Ca3Pb (Pm-3m), r2SCAN structure; r2SCAN + Boltzmann transport with a constant mean free path (remark: not checked against measurements; its Fermi surface is small, so slight doping could change this greatly; it has a gap, or nearly one, in some functional, so may be no metal; the lattice has imaginary phonons at 295 K in one or more functionals); transverse orbital magnetoresistance Δρ/ρ (averaged over three axes, with field times mean free path at 100 T nm) 9.9 %; transverse orbital magnetoresistance Δρ/ρ (averaged over three axes, with field times mean free path at 1000 T nm) 240 %; longitudinal orbital magnetoresistance Δρ/ρ (averaged over three axes, with field times mean free path at 100 T nm) 5.7 %; longitudinal orbital magnetoresistance Δρ/ρ (averaged over three axes, with field times mean free path at 1000 T nm) 30 %
C1 Nb2 (#164), r2SCAN structure; r2SCAN+SOC + Boltzmann transport with a constant mean free path (remark: not checked against measurements; the lattice has imaginary phonons at 295 K in one or more functionals); transverse orbital magnetoresistance Δρ/ρ (averaged over three axes, with field times mean free path at 100 T nm) 2.5 %; transverse orbital magnetoresistance Δρ/ρ (averaged over three axes, with field times mean free path at 1000 T nm) 86 %; longitudinal orbital magnetoresistance Δρ/ρ (averaged over three axes, with field times mean free path at 100 T nm) 1.6 %; longitudinal orbital magnetoresistance Δρ/ρ (averaged over three axes, with field times mean free path at 1000 T nm) 40 %